Simulation summary

According to r2SCAN+rVV10, a shorted capacitor of tetragonal (P4mm) PbTiO3 (001) on SrO-ended SrRuO3(001) and under SrO-ended SrVO3(001) (17 cation planes thick, ending in TiO2, cubic perovskite SrRuO3 and cubic perovskite SrVO3 strained to fit the film, abrupt single-domain model, polarized away from the top interface, reached by spontaneous reversal from the opposite polarity, at the interface that the polarization points away from) (remark: not checked against measurements) has a Ti(film)–Sr(electrode) contacts per unit interface area of 26.6 per nm², a shortest Ti(film)–Sr(electrode) distance of 3.38 Å, an average Ti(film)–Sr(electrode) bond length of 3.38 Å, a Pb(film)–Sr(electrode) contacts per unit interface area of 6.6 per nm², a shortest Pb(film)–Sr(electrode) distance of 4.05 Å and an average Pb(film)–Sr(electrode) bond length of 4.05 Å.